{"formula": "CoSnS", "sg": "P21/c", "xc": "HSE06 hybrid DFT", "theoretical electronic band gap [eV]": 0.41}
{"formula": "Rb4AgCu3F12", "sg": "I4/mmm", "xc": "r2SCAN shifted to the HSE06 gap", "refractive index n (λ → ∞)": 3.06, "high-frequency dielectric constant": 9.39, "refractive index at 589 nm": 1.09, "optical anisotropy Δn in the long-wavelength limit": 0.825, "birefringence value (Δn) at λ = 589 nm": 0.306, "direct-transition absorption onset at α = 1 × 10⁴ cm⁻¹ [eV]": 0.52}
{"formula": "HfCuB", "sg": "Cmcm", "xc": "r2SCAN meta-GGA", "Bader volume averaged over Hf sites [Å³]": 12.4, "Bader volume averaged over Cu sites [Å³]": 14.4, "Bader volume averaged over B sites [Å³]": 10.3}
{"formula": "ordered NiPdSn0.5Si0.5", "sg": "P4mm", "xc": "r2SCAN meta-GGA", "principal EFG component V_zz at the Si site [×10²¹ V/m²]": -1.47, "EFG asymmetry parameter η at the Si site": 0.00}
{"formula": "Zr2Ta4Zn3C3", "sg": "C2/c", "xc": "r2SCAN meta-GGA", "Bader volume averaged over Zr sites [Å³]": 14.7, "Bader volume averaged over Ta sites [Å³]": 14.4, "Bader volume averaged over Zn sites [Å³]": 18.6, "Bader volume averaged over C sites [Å³]": 11.8}
{"formula": "C10H7CuN7O", "sg": "P-1", "xc": "r2SCAN+rVV10", "effective mass of holes at 7° to the b-axis [mₑ]": 27}
{"formula": "BaPd2Se4", "sg": "P21/m", "xc": "r2SCAN+rVV10", "electron occupation of the 5p subshell per barium atom": 6.0, "Ba 5p-band center vs. VBM (occupied states) [eV]": -12.84, "electron occupation of the 4d subshell per palladium atom": 9.0, "Pd 4d-band center vs. VBM (occupied states) [eV]": -2.48, "electron occupation of the 4p subshell per selenium atom": 4.6, "Se 4p-band center vs. VBM (occupied states) [eV]": -2.79}
{"formula": "Ti6CON", "sg": "P42nm", "xc": "r2SCAN meta-GGA", "Bader volume averaged over Ti sites [Å³]": 12.7, "Bader volume averaged over C sites [Å³]": 14.6, "Bader volume averaged over O sites [Å³]": 10.0, "Bader volume averaged over N sites [Å³]": 11.9}
{"formula": "LaMnCoC2", "sg": "I-4m2", "xc": "r2SCAN meta-GGA", "principal EFG component V_zz at the La site [×10²¹ V/m²]": -17.4, "EFG asymmetry parameter η at the La site": 0.00, "absolute value of the nuclear quadrupole coupling constant of lanthanum [MHz]": 86.9, "La NQR frequency ν_NQR (highest line) [MHz]": 18.6, "principal EFG component V_zz at the Mn site [×10²¹ V/m²]": 5.05, "EFG asymmetry parameter η at the Mn site": 0.00}
{"formula": "CrIr4Ga3", "sg": "P4/mmm", "xc": "r2SCAN meta-GGA", "D(E_F) with spin-orbit interaction [per eV per atom]": 0.23}
{"formula": "AcSiBO5", "sg": "P3121", "xc": "r2SCAN meta-GGA", "electron effective mass in the ab plane [mₑ]": 0.45, "conduction-band effective mass along c [mₑ]": 0.43}
{"formula": "Hf3SnB", "sg": "Cmcm", "xc": "r2SCAN meta-GGA", "bulk modulus B [GPa]": 132}
{"formula": "La2Pt3ZnAl4", "sg": "P-4m2", "xc": "r2SCAN meta-GGA", "formation energy from the elements [eV per atom]": -1.03}
{"formula": "Na2Rh2TiO6", "sg": "C2/m", "xc": "r2SCAN with spin–orbit coupling", "valence-band spin-splitting energy [meV]": 0.00, "coefficient α of the SOC-induced valence-band spin splitting [eV Å]": 0.00, "energy separation of the spin-split conduction bands [meV]": 0.00, "linear spin-splitting coefficient of the conduction band [eV Å]": 0.00}
{"formula": "SnGeMoO6", "sg": "P42nm", "xc": "r2SCAN shifted to the HSE06 gap", "refractive index n (λ → ∞)": 2.20, "high-frequency dielectric constant": 4.84, "refractive index at 589 nm": 2.64, "optical anisotropy Δn in the long-wavelength limit": 0.161, "birefringence value (Δn) at λ = 589 nm": 0.543, "direct-transition absorption onset at α = 1 × 10⁴ cm⁻¹ [eV]": 1.99}
{"formula": "Gd3Mg3HgGa2", "sg": "P-62m", "xc": "r2SCAN meta-GGA", "Bader volume averaged over Gd sites [Å³]": 21.1, "Bader volume averaged over Mg sites [Å³]": 8.3, "Bader volume averaged over Hg sites [Å³]": 46.8, "Bader volume averaged over Ga sites [Å³]": 38.0}